Q: What does DFT-LDA give for K2NiF4-type Sr$_{2}$FeO$_{4}$ (spins 90° spiral) (remark: doubtful)?
A: The energy relative to the FM-initialized state is 124.3 meV per Fe atom.

Task: estimate the HSE06 hybrid DFT result for SrMoFeP2 [I-4m2] (spins up-up-down) (remark: doubtful).
Answer: energy relative to the FM-initialized state 10.11 meV per Fe atom

Q: What does PBEsol+U give for Ba$_{2}$Fe$_{2}$O$_{5}$ [P4/mmm] (spins up-up-down-down) (remark: doubtful)?
A: The energy relative to the FM-initialized state is -115.8 meV per Fe atom.

Q: What does HSE06 hybrid DFT give for LuFeNO [P4/mmm] (spins up-up-down-down) (remark: doubtful: the cells may be in different spin or electronic states, so their differences needn't come from the stated change)?
A: The energy relative to the FM-initialized state is 167.7 meV per Fe atom.

Task: estimate the DFT-LDA result for Pt$_{2}$FeNi$_{2}$Si$_{2}$ [C2/m] (spins 120° spiral) (remark: doubtful).
Answer: energy relative to the FM-initialized state 19.90 meV per Fe atom

Q: What does rev-vdW-DF2 give for FeBi$_{2}$ [I4/mcm] (spins 90° spiral) (remark: doubtful)?
A: The energy relative to the FM-initialized state is 116.7 meV per Fe atom.

Q: What does DFT-LDA give for LiFeO$_{2}$ [I4$_{1}$/amd] (spins 90° spiral) (remark: doubtful)?
A: The energy relative to the FM-initialized state is 34.50 meV per Fe atom.